Computed values

rev-vdW-DF2//r²SCAN+rVV10 predicts that the reaction O-[C6H11]* + HfCl4 → O-HfCl3* + [C6H11]Cl at a full inhibitor layer of 3-hexyne (bound by hexyne + H* → C6H11*; 2.5 per nm²), less one molecule per cell, on amorphous HfO2 with 6.7 OH/nm² (1.19 nm² cell) (remark: not checked against measurements; one patch of a glass that a learned potential made) has a transition-state energy (relative to the separated reactants) of 0.23 eV, an activation barrier (from the adsorbed state) of 1.66 eV, a reaction energy (from the separated reactants to the adsorbed products) of -0.61 eV and a reaction energy (from the separated reactants to the separated products) of 0.11 eV.

LAK gives AlC2Ta3 MAX phase (remark: not checked against measurements) a Fermi surface area summed over both spins of 3.48 Å⁻², a mean Fermi velocity of 5.02 ×10⁵ m/s and a density of states at the Fermi level of 0.0583 states/(eV atom).

r²SCAN+rVV10//rev-vdW-DF2 gives NBN adsorbed on Ir(111) (remark: the same calculation in rev-vdW-DF2 missed its lab check) a formation energy (against NH3(g), BH3(g) and H2(g)) of 0.52 eV.

harmonic transition-state theory on RPBE//rev-vdW-DF2 gives MoO2Cl2* + SiH3* → MoO2Cl* + SiH3Cl* on Mo3Si(110) (Si termination) a log10 of the forward rate constant in s⁻¹ (200 °C, per site at unit coverages) of 3.8, a log10 of the forward rate constant in s⁻¹ (300 °C, per site at unit coverages) of 5.4, a log10 of the forward rate constant in s⁻¹ (400 °C, per site at unit coverages) of 6.5 and a log10 of the backward rate constant in s⁻¹ (300 °C, per site at unit coverages) of -2.0.

transition-state theory on optB88-vdW//r²SCAN+rVV10 predicts that (cyclopentadienyl)tris(dimethylamido)hafnium adsorbed on a full inhibitor layer of benzaldehyde (bound by benzaldehyde → C7H5O* + ½ H2; 2.5 per nm²) on clean Ru(0001) (1.57 nm² cell, gas at 10 Pa) (remark: not checked against measurements; with estimated vibrations) has a log10 of the equilibrium fractional coverage by the intact molecule, ignoring reactions (250 °C) of -4.8.

ωB97M-V//PBE0-D3(BJ) gives the gas-phase reaction TiBr4 + HF → TiFBr3 + HBr (remark: not checked against measurements; the barrier from the reactants' complex may be much higher) an activation enthalpy at 298 K (one step, from separated reactants) of 34.8 kJ/mol, a Gibbs energy of activation at 298 K and 1 bar (one step, from separated reactants) of 72 kJ/mol, a Gibbs energy of activation at 500 K and 1 bar (one step, from separated reactants) of 98 kJ/mol and a Gibbs energy of activation at 700 K and 1 bar (one step, from separated reactants) of 124 kJ/mol.

r²SCAN+rVV10 predicts that the reaction N-H* + SiMe3(NMe2) → N-SiMe3* + HNMe2 (first ligand exchange) on amorphous Si3N4 with 4.3 NH2 and 4.3 NH per nm² (1.16 nm² cell) (remark: not checked against measurements; its edge-sharing tetrahedra may be unusually reactive; one patch of a glass that a learned potential made) has a reaction energy (from the separated reactants to the separated products) of -0.42 eV, a reaction energy (from the separated reactants to the adsorbed products, before desorption) of -0.91 eV and a desorption energy of the gaseous product of 0.50 eV.

transition-state theory on ωB97M(2)//PBE0-D3(BJ) with Lindemann falloff predicts that the gas-phase reaction BH2OH → BHO + H2 (remark: the same calculation in ωB97M-V missed its lab check on main-group rates) has a log10 of the rate constant in s⁻¹ (300 °C, in 100 Pa of N2) of -9.7.

LAK ΔSCF on r²SCAN geometries gives a metal with a share of the trapped electrons at interstitial H (charge -1; with two electrons trapped on metals) in non-crystalline In2O3 (remark: not checked against measurements; a learned potential made the glass; most sites may ionize in a larger cell; some sites aren't minima in HSE06; most sites include a lasting rearrangement of the glass; most sites are probably less stable than at charge +1) a scatter (1σ) of the core-level In 3d binding-energy shift (over 29 sites where that is In) of 0.22 eV.

r2SCAN predicts that an O atom (bonded to 1 In and 3 Zn; 3.28 Å from the defect) at an O vacancy holding one H (charge -1; as H on metal; the missing O was bonded to 3 In; nearest metals In at 1.6 Å, In at 1.9 Å, In at 2.1 Å, Zn at 3.0 Å and Zn at 3.3 Å) in a-InGaZnO4 at a low density of 4.75 g/cm³ (remark: not checked against measurements; a learned potential made the glass; it may ionize in a larger cell; metals trap two of the electrons, and in HSE06 such forms are almost never as stable as charge +1; without the cell's charged background, about 0.2 eV higher per unit of positive charge; with the core hole its sign may differ) has an initial-state O 1s binding-energy shift (relative to its element's mean in the defect-free film) of 0.19 eV and an initial-state O 1s binding-energy shift (relative to the same atom without the defect) of -0.21 eV.

r²SCAN+rVV10 predicts that the band of the bend of NH bonded to Hf and N (mixed with the Hf-N stretch of NH bonded to Hf and N; the lower in wavenumber of 2 such; one mode per cell) at the reacting site after the step O-HfCl3* + N2H4 → O-HfCl2(NHNH2)* + HCl (earlier: HfCl4 binds at O-H and loses Cl as HCl) on (101) surface of α-cristobalite SiO2 with 4.9 Q³ silanols/nm² (1.6 nm² cell) (remark: such values missed their lab check in r2SCAN+rVV10; the product may have lower forms; less sure, as it couples to atoms that were held) has a harmonic wavenumber of 479 cm-1.

rev-vdW-DF2//r²SCAN+rVV10 predicts that bis(cyclopentadienyl)dihydridomolybdenum adsorbed on H-terminated Si(100)-(2×1), one H per surface dimer atom (1.18 nm² cell) (remark: not checked against measurements) has a molecular adsorption energy (negative if bound) of -0.48 eV.

LDA predicts that polar Pca2₁ ZrO2 containing Lu on 18.8% of cation sites together with compensating O-site vacancies on 4.69% of O sites (stress-free, one quasi-random Zr26Lu6O61 cell, single domain, axis 1 the long one and 3 along the polarization as counted from fluorite) (remark: not checked against measurements; the polar phase is strongly distorted) has a piezoelectric constant d31 of 4.1 pm/V, a piezoelectric constant d32 of -2.6 pm/V, a piezoelectric constant d15 of 4.4 pm/V and a piezoelectric constant d24 of 9.6 pm/V.

scalar-relativistic r²SCAN predicts that a pair of neutral Fe and Ag atoms in vacuum (lowest electronic state found) has an energy of the next electron configuration found above the lowest (0.3 Å apart) of 0.62 eV, an energy of the next electron configuration found above the lowest (0.45 Å apart) of 0.98 eV, an energy of the next electron configuration found above the lowest (0.5 Å apart) of 0.37 eV, an energy of the next electron configuration found above the lowest (0.6 Å apart) of 0.53 eV, an energy of the next electron configuration found above the lowest (0.7 Å apart) of 0.42 eV and an energy of the next electron configuration found above the lowest (0.8 Å apart) of 0.40 eV.

r²SCAN+rVV10//rev-vdW-DF2 gives CCHC adsorbed on I-precovered Rh(111) with 4.0 I atoms per nm² (1.01 nm² cell) (remark: the same calculation in rev-vdW-DF2 missed its lab check on clean surfaces; the slab's lower magnetic state isn't used) a formation energy (against CH4(g) and H2(g)) of 4.75 eV and a change in adsorption energy from the clean surface (positive if weaker) of 0.61 eV.

HSE06 predicts that a Ta_i center in GaP (remark: a lower state may be missing; spin-orbit coupling matters here, and is left out; less sure for a partly filled d or f shell; this method missed its lab check) has a transition level above valence band (+2/+1) of 1.01 eV, a transition level below conduction band (+2/+1) of 1.25 eV, a transition level above valence band (+1/0) of 1.47 eV, a transition level below conduction band (+1/0) of 0.79 eV, a transition level above valence band (0/-1) of 1.94 eV and a transition level below conduction band (0/-1) of 0.32 eV.

PBE0-D3(BJ)//ωB97X-D3(BJ) gives the gas-phase dissociative electron attachment e⁻ + InMe(OtBu) → In(OtBu) + CH3⁻ (remark: not checked against measurements) a thermochemical threshold energy at 0 K of 0.76 eV.

scalar-relativistic LDA predicts that a pair of neutral Mn and Tc atoms in vacuum (lowest electronic state found, relative to the separate atoms) (remark: not checked against measurements) has an interaction energy (1.2 Å apart) of 27.56 eV, an interaction energy (1.3 Å apart) of 12.74 eV, an interaction energy (1.4 Å apart) of 4.169 eV, an interaction energy (1.5 Å apart) of -0.506 eV, an interaction energy (1.6 Å apart) of -2.838 eV and an interaction energy (1.8 Å apart) of -3.951 eV.

r2SCAN gives BNbNi (space group Cmcm) (r2SCAN structure, axes c < a < b) a mean Fermi velocity of 3.78 ×10⁵ m/s.

r2SCAN predicts that L12 Rh3V (remark: not checked against measurements) has a ballistic conductance per area (across the (001) plane) of 0.843 ×10¹⁵ S/m², a ballistic conductance per area (across the (110) plane) of 0.785 ×10¹⁵ S/m², a ballistic conductance per area (across the (111) plane) of 0.802 ×10¹⁵ S/m² and a ballistic conductance per area (mean over all planes) of 0.809 ×10¹⁵ S/m².

r²SCAN ΔSCF on r²SCAN+rVV10 geometries gives a B atom (in BCl2; bonded to 2 Cl, and to 3 Mo of the surface) of the adsorbed product of the step BCl3 → BCl2* + Cl* on clean Mo(110) (coverage 0.89 per nm²) (remark: not checked against measurements; the product may have lower forms) a core-level B 1s binding-energy shift (relative to B bonded to 3 Cl in gaseous BCl3, after adding the adsorbate-free surface's work function) of -5.68 eV, an initial-state part of the B 1s shift (relative to B bonded to 3 Cl in gaseous BCl3, after adding the adsorbate-free surface's work function) of -1.98 eV and a final-state (screening) part of the B 1s shift (relative to B bonded to 3 Cl in gaseous BCl3, after adding the adsorbate-free surface's work function) of -3.70 eV.

r2SCAN gives polar Pca2₁ Hf0.5Zr0.5O2 containing Gd on 6.25% of cation sites together with compensating O-site vacancies on 1.56% of O sites ((001) film at -1% biaxial strain, one quasi-random Hf15Zr15Gd2O63 cell, uniform polarization reversal with the polar and spacer layers swapping roles) (remark: not checked against measurements) a switching barrier of 51.6 meV per formula unit, an energy of the reversed state relative to the start, with the dopants left in place of 22.0 meV per formula unit and a spontaneous polarization (half the charge switched along c) of 49.7 μC/cm².

ωB97M-V//ωB97X-D3(BJ) gives the gas-phase dissociation SiH2F(NsBu2) → SiH2(NsBu2) + F (remark: not checked against measurements) a bond dissociation energy at 0 K of 6.71 eV.

r2SCAN gives a Ga atom (bonded to 4 O; 3.28 Å from the defect) at interstitial H (charge +1; as a hydroxyl; nearest metals Ga at 2.4 Å, Ga at 2.5 Å, Ga at 2.7 Å, Ga at 3.1 Å and Ga at 3.3 Å) in non-crystalline Ga2O3 (remark: such values missed their lab check; a learned potential made the glass; includes a lasting rearrangement of the glass) a quadrupole coupling C_Q of ⁷¹Ga of -16.1 MHz and a field-gradient asymmetry η of 0.89.

r2SCAN predicts that a dangling bond of C3≡Si• type near the SiO2 interface with both polar faces of 4H-SiC (model 3) (0.7 Å into the 4H-SiC from interface 1, the Si face, (0001), of 4H-SiC against SiO2) (remark: one site in one model; shallow levels aren't counted) has a stable charge with the Fermi level at the VBM of 4H-SiC of 1 e and a stable charge with the Fermi level at the CBM of 4H-SiC of -1 e.

r²SCAN + T-matrix and Boltzmann transport gives Sb on B's site in BN (space group F-43m) (charge +2, no free-carrier scattering, 1e20 defects/cm³, 300 K, relaxation-time approximation) (remark: this method missed its lab check on dopants that give free carriers; the defect's scattering is probably a little low) a phonon frequency (below which 50% of the heat is carried) of 12 THz and a phonon mean free path (below which 50% of the heat is carried) of 80 nm.

PBEsol predicts that Cr migration by the vacancy mechanism in Cu (space group Fm-3m) (path: the lowest for long-range travel, on Cu's site, paired with a vacancy of Cu) has a migration barrier of 0.74 eV.

LC-ωPBE-D3(BJ)/SMD//B3LYP-D4 with no outer waters gives the aqueous conversion of [TaO(C6H4O2)(OH)2(H2O)]⁻ (distorted octahedral, singlet, ligand bound by 2 phenolic O) to [Ta(C6H4O2)(OH)4]⁻ (octahedral, singlet, ligand bound by 2 phenolic O) (balanced by liquid water; ligand, in any protonation state: catecholate) (remark: not checked against measurements) a standard Gibbs energy change at 25 °C of -4.1 kJ/mol.

B2GP-PLYP-D3(BJ)//ωB97X-D3(BJ) gives the gas-phase reaction e + SiH2(AsH3) → AsH3⁺ + SiH2 + 2e (remark: not checked against measurements) a thermochemical threshold energy at 0 K of 10.47 eV.

transition-state theory on rev-vdW-DF2//r²SCAN+rVV10 gives the reaction SiHCl3(g) + H* → SiHCl2* + HCl(g) (exchange with a surface group; the two bonds swap partners) at a surface Ge atom next to Ge on H-covered Si(001)-2×1 (2.36 nm² cell) (remark: not checked against measurements) a log10 of the rate of crossing the barrier in s⁻¹ (from the gas at 1 Torr, per free site, 400 °C) of -8.2, a log10 of the rate of crossing the barrier in s⁻¹ (from the gas at 1 Torr, per free site, 600 °C) of -5.8, a log10 of the rate of crossing the barrier in s⁻¹ (from the gas at 1 Torr, per free site, 800 °C) of -4.2, a log10 of the rate of crossing the barrier in s⁻¹ (from the gas at 1 Torr, per free site, 1000 °C) of -3.1, a log10 of the rate constant of crossing the barrier in s⁻¹ (from the adsorbed state, 400 °C) of 0.8 and a log10 of the rate constant of crossing the barrier in s⁻¹ (from the adsorbed state, 600 °C) of 3.6.

PBE0-D3(BJ)//ωB97X-D3(BJ) gives gaseous SnCl2I2 (name: dichlorodiiodotin) (remark: not checked against measurements) a vertical ionization energy of 9.73 eV, an adiabatic ionization energy of 9.50 eV and an adiabatic electron affinity of 2.78 eV.

ωB97M-V//ωB97X-D3(BJ) predicts that the gas-phase formation of CO⁺ from Ag(CO)⁺ by elimination of atomic Ag (remark: not checked against measurements) has a dissociation energy at 0 K of 7.93 eV.